{"formula": "Ac2Th2O6Te", "sg": "Cmcm", "xc": "r²SCAN", "electron effective mass m* [mₑ]": 3.81}
{"formula": "CaBe2P2", "sg": "P-3m1", "xc": "r²SCAN", "electron effective mass m* [mₑ]": 0.45}
{"formula": "AlAsO4", "sg": "I-4", "xc": "r²SCAN", "electron effective mass m* [mₑ]": 0.57}
{"formula": "LuBiS2I2", "sg": "Pmmn", "xc": "r²SCAN+D4", "electron effective mass m* [mₑ]": 0.31}
{"formula": "InSeI", "sg": "R3m", "xc": "r²SCAN", "electron effective mass m* [mₑ]": 0.18}
{"formula": "GaSeCl", "sg": "P3m1", "xc": "r²SCAN", "electron effective mass m* [mₑ]": 0.21}
{"formula": "CsHgBrCl2", "sg": "P3221", "xc": "r²SCAN+rVV10", "electron effective mass m* [mₑ]": 0.55}
{"formula": "CaCr2Se4", "sg": "P2/m", "xc": "r²SCAN", "electron effective mass m* [mₑ]": 0.62}
{"formula": "BaSb2O4", "sg": "P2_1/m", "xc": "r²SCAN", "electron effective mass m* [mₑ]": 1.51}
{"formula": "CsNbB2O6", "sg": "Pmn2_1", "xc": "r²SCAN", "electron effective mass m* [mₑ]": 1.09}
{"formula": "LuInS2", "sg": "R-3m", "xc": "r²SCAN", "electron effective mass m* [mₑ]": 0.86}
{"formula": "antiperovskite K3OCl", "xc": "r²SCAN", "electron effective mass m* [mₑ]": 0.45}
{"formula": "Tl3OBr", "sg": "P63/mmc", "xc": "r²SCAN+rVV10", "electron effective mass m* [mₑ]": 0.28}
{"formula": "IrSbSe", "sg": "Pca2_1", "xc": "r²SCAN", "electron effective mass m* [mₑ]": 0.71}
{"formula": "3R-MoSeS", "xc": "r²SCAN+D4", "electron effective mass m* [mₑ]": 0.73}
{"formula": "HfPI", "sg": "Pmmn", "xc": "r²SCAN+D4", "electron effective mass m* [mₑ]": 1.29}